{"compound": "diamond (C)", "system": "Al on a lattice site adjacent to Al on a lattice site (Al_C–Al_C)", "method": "r2SCAN", "(+1/0) CTL above the VBM [eV]": 0.22, "(0/-1) CTL above the VBM [eV]": 3.35, "(-1/-2) CTL above the VBM [eV]": 4.03}
{"compound": "BaMo4O8(PO4)2", "space_group": "I-42m", "system": "interstitial H", "method": "r²SCAN with HSE06 band edges", "300 K emission peak width (FWHM) for capture of a VBM hole by the 0 charge state [eV]": 0.55}
{"compound": "Cu1 Nb13 O33", "space_group": "C2/m", "system": "native O interstitial (O_i)", "method": "r²SCAN with HSE06 band edges", "remark": "further charges may be stable; By its imaginary polar vibration the perfect crystal would distort at 0 K, and these numbers are for the undistorted form", "ZPL for capture of a valence-band hole (initial charge state -2) [eV]": 1.51, "structural relaxation energy after a defect of charge -2 captures a hole [eV]": 0.78, "peak emission energy Eem for hole capture at charge -2 (if radiative) [eV]": 0.72, "300 K emission peak width (FWHM) for capture of a VBM hole by the -2 charge state [eV]": 0.56}
{"compound": "C16H13ClO2S", "space_group": "P-1", "system": "Cl vacancy (V_Cl)", "method": "r²SCAN+rVV10 with HSE06 band edges", "(0/-1) CTL above the VBM [eV]": 3.17, "(0/-1) CTL below the CBM [eV]": 0.31}
{"compound": "Cs1 Cu1 S4", "space_group": "P2_12_12_1", "system": "S-site F (F_S), site at 0.18 0.9 0.1, multiplicity 4, Wyckoff letter a", "method": "r²SCAN+rVV10 with HSE06 band edges", "zero-phonon energy for electron capture at a centre of charge 0 [eV]": 1.48, "Franck–Condon shift for electron capture at charge 0 [eV]": 0.28, "mean energy of the phonons coupled to electron capture by a center of charge 0 [meV]": 27, "configuration-coordinate crossing-point barrier for electron capture by the 0 charge state [eV]": 1.27, "emission peak energy for radiative electron capture in charge state 0 [eV]": 1.20, "emission FWHM at 300 K for electron capture in charge state 0 [eV]": 0.30}
{"compound": "(10-11)-oriented C14 MoFe2 surface", "system": "2 Fe termination above Fe", "method": "r2SCAN", "workfunction [eV]": 4.18}
{"compound": "Ca2 O4 Ti1", "space_group": "Pnma", "system": "native Ca interstitial (Ca_i), growth conditions most conducive to defect formation", "method": "r²SCAN with HSE06 band edges", "remark": "further charges may be stable", "formation energy at the VBM for charge state +2 [eV]": -6.11, "formation energy at the VBM for charge state +1 [eV]": -1.60, "formation energy at the VBM for charge state 0 [eV]": 3.65}
{"compound": "Li2 O13 Ti6", "space_group": "C2/m", "system": "O-site F (F_O), Wyckoff position 4i (0.16, 0, 0.9)", "method": "HSE06", "remark": "further charges may be stable", "(+1/0) CTL above the VBM [eV]": 3.93, "(+1/0) CTL below the CBM [eV]": 0.70}
{"compound": "(011)-oriented Ba1 Mg2 O3 surface", "space_group": "Immm", "system": "a half layer of Ba termination above O, from the bulk band edges", "method": "r2SCAN", "VBM depth below vacuum [eV]": 3.51}
{"compound": "Bi1 P1 S4", "space_group": "Ibca", "system": "S-site F (F_S), 16f site at (0.1, 0.11, 0.5), most favorable growth conditions for the defect", "method": "r²SCAN+rVV10 with HSE06 band edges", "formation energy at the VBM for charge state +1 [eV]": -1.18, "formation energy at the VBM for charge state -1 [eV]": 2.89}
{"compound": "K(H2SeO3)(HSeO3)", "space_group": "P21/c", "method": "HSE06", "calculated Eg (monolayer) [eV]": 6.09}
{"compound": "C1 P1 V3", "space_group": "Cmcm", "system": "Sb in dilute solid solution", "method": "r2SCAN", "remark": "it replaces P; with a chemical potential of -1.99 eV for the replaced atom", "solution energy referenced to the solute's elemental chemical potential [eV]": 1.09}
{"compound": "(001)-oriented Ir2 Mg2 Pt1 Y3 Zn1 surface", "space_group": "Amm2", "system": "2 Mg termination above Ir2Pt and, on the other side, Zn termination above 2 Y", "method": "r2SCAN", "average surface energy [J m-2]": 1.24, "average of the principal surface stresses (mean of both faces, tension positive) [N/m]": 1.7}
{"compound": "Y3Si4", "space_group": "Cmcm", "system": "(100) surface, ending in Y3Si4 over Y3Si4", "method": "r2SCAN", "Y surface-atom displacement along the outward normal, referenced to the slab center [Å]": -0.09}
{"compound": "(10-11)-oriented Ru surface", "system": "Ru termination above Ru", "method": "r2SCAN", "tensile surface stress τ averaged over in-plane directions [N/m]": 3.1}
{"compound": "As4 Cd1 In4 Se1", "space_group": "R3m", "system": "Cd-site Li (Li_Cd), growth conditions most conducive to defect formation", "method": "r²SCAN+rVV10 with HSE06 band edges", "formation energy with the Fermi level at midgap [eV]": 0.64}
{"compound": "(111)-oriented Au1 Ga1 Ti6 surface", "space_group": "Pm-3", "system": "3 Ti termination above Ga", "method": "r2SCAN", "workfunction [eV]": 3.39}
{"compound": "Cu2ZnSiSe3.583S0.417", "space_group": "Pmn2_1", "system": "random substitutional alloy", "method": "r2SCAN", "ΔH_mix [meV atom⁻¹]": 3.2, "regular-solution interaction parameter [eV per shared site]": 0.069, "ρ [g/cm3]": 5.17, "excess volume over the linear Vegard interpolation between end members [%]": 0.0}
{"compound": "MoO3", "space_group": "Pc", "system": "(10-1) surface, ending in half a plane of O over O, from the bulk band edges", "experiment": "MoO3 (Pnma): electron affinity = 6.4 eV", "method": "r2SCAN", "CBM depth below vacuum [eV]": 5.90}
{"compound": "Ba6 Ga1 Zn2", "space_group": "Fmmm", "method": "r²SCAN+rVV10", "energy of exfoliation [meV Å⁻²]": 38.1, "E_exf [meV atom⁻¹]": 215, "Fermi-level DOS of the isolated layer [per eV per atom]": 0.59, "monolayer WF [eV]": 2.81, "monolayer thickness t (top to bottom atomic plane) [Å]": 3.77}
{"compound": "wurtzite BeSe", "space_group": "P63mc", "system": "Mn on Be's site", "method": "r²SCAN with HSE06 band edges", "remark": "further charges may be stable", "ZPL for capture of a valence-band hole (initial charge state -1) [eV]": 3.73, "structural relaxation energy after a defect of charge -1 captures a hole [eV]": 0.13, "peak emission energy Eem for hole capture at charge -1 (if radiative) [eV]": 3.60, "300 K emission peak width (FWHM) for capture of a VBM hole by the -1 charge state [eV]": 0.19}
{"compound": "Ca1 P1", "space_group": "P-62m", "method": "r²SCAN with HSE06 band edges", "remark": "only lower bounds", "p-type doping limit above the VBM [eV]": -0.75, "n-type doping limit below the CBM [eV]": -0.08}
{"compound": "CaMo0.25Mn0.75O3", "space_group": "Pnma", "system": "random substitutional alloy", "method": "r²SCAN+U", "ΔH_mix [meV atom⁻¹]": -26.1, "regular-solution interaction parameter [eV per shared site]": -0.696, "ρ [g/cm3]": 4.57, "excess volume over the linear Vegard interpolation between end members [%]": 4.0}
{"compound": "(001)-oriented Al2 Fe1 Ni1 surface", "space_group": "P4/mmm", "system": "a half layer of Al termination above FeNi", "method": "r2SCAN", "surface energy σ [J m-2]": 2.51}